DFT-r2SCAN predicts that Mg at the coincidence interface of Cu(111) with W(110) (most stable site, one solute atom per 1.11 nm², matched at 10:8 surface cells, rotated by 5.3°, W strained by -0.3% and -2.3%) (remark: an idealized interface, with no sites tried inside the W) has a smallest Mg-Cu spacing around the Mg solute of 2.55 Å, a Bader charge of the Mg solute of 1.59 e and a Voronoi cell volume of the Mg solute of 12.4 Å3.